r2SCAN+D4 predicts that AgPt4Te4 (P-3m1) has a mass per unit volume of 11.58 g cm⁻³, a decomposition energy ΔE_d (compound minus competing phases) of 69 meV/atom and a Fermi-level density of states of 0.35 per eV per atom.

r²SCAN gives As6Ca5Sn2 (C2/m) a mass per unit volume of 4.01 g cm⁻³, a decomposition energy ΔE_d (compound minus competing phases) of 79 meV/atom and a crystal binding energy relative to isolated atoms of 3.58 eV atom⁻¹.

r²SCAN gives BHgLiO3 (P-6) a mass per unit volume of 6.56 g cm⁻³, a decomposition energy ΔE_d (compound minus competing phases) of 53 meV/atom and a crystal binding energy relative to isolated atoms of 4.58 eV atom⁻¹.

r²SCAN predicts that Mn4GeS8 (F222) has a mass per unit volume of 3.47 g cm⁻³, a decomposition energy ΔE_d (compound minus competing phases) of 67 meV/atom and a crystal binding energy relative to isolated atoms of 3.84 eV atom⁻¹.

r²SCAN predicts that Hf2N9Sc8 (P-1) has a mass per unit volume of 6.11 g cm⁻³, a decomposition energy ΔE_d (compound minus competing phases) of 10 meV/atom, a crystal binding energy relative to isolated atoms of 6.71 eV atom⁻¹ and a Fermi-level density of states of 0.19 per eV per atom.

SCAN gives Hg2O7Sb2 pyrochlore a mass per unit volume of 8.95 g cm⁻³.

r²SCAN gives F6MgSi (Fm-3m) a mass per unit volume of 2.82 g cm⁻³, a decomposition energy ΔE_d (compound minus competing phases) of 9 meV/atom and a crystal binding energy relative to isolated atoms of 5.06 eV atom⁻¹.

r²SCAN gives Hf5Hg3N3 (P63mc) a mass per unit volume of 14.45 g cm⁻³, a decomposition energy ΔE_d (compound minus competing phases) of 41 meV/atom, a crystal binding energy relative to isolated atoms of 5.41 eV atom⁻¹ and a Fermi-level density of states of 0.49 per eV per atom.

r²SCAN gives B4Nb3Sn2 (Immm) a mass per unit volume of 7.47 g cm⁻³, a decomposition energy ΔE_d (compound minus competing phases) of 147 meV/atom, a crystal binding energy relative to isolated atoms of 6.12 eV atom⁻¹ and a Fermi-level density of states of 0.38 per eV per atom.

r²SCAN predicts that AsCoCr (P-62m) has a mass per unit volume of 7.74 g cm⁻³, a decomposition energy ΔE_d (compound minus competing phases) of 47 meV/atom, a crystal binding energy relative to isolated atoms of 3.92 eV atom⁻¹ and a Fermi-level density of states of 0.37 per eV per atom.

r²SCAN predicts that RuSiY (Pnma) has a mass per unit volume of 6.76 g cm⁻³, a crystal binding energy relative to isolated atoms of 5.89 eV atom⁻¹ and a Fermi-level density of states of 0.763 per eV per atom.

r2SCAN+U gives Ni2O12Pt5 (P2/m) a mass per unit volume of 9.21 g cm⁻³ and a decomposition energy ΔE_d (compound minus competing phases) of 82 meV/atom.